First-principles data

Compound & System & Method & Remark & Change from the bulk in the spacing between cation layers 1 and 2 (counted from the surface, mean of both faces) [%] & Change from the bulk in the spacing between cation layers 2 and 3 (counted from the surface, mean of both faces) [%] & Change from the bulk in the spacing between cation layers 3 and 4 (counted from the surface, mean of both faces) [%] \\
\hline
unsupported (001) nanosheet comprising 6 cationic layers of t-Hf$_{0.5}$Zr$_{0.5}$O$_2$ (P42/nmc) & indexing cell: 3.6 × 3.6 × 5.2 Å, cation order: alternating Hf/Zr planes, biaxial strain: -1.5%, adsorbates: none & r2SCAN+rVV10 & this method missed its lab check & 1.9 & 0.9 & 0.6 \\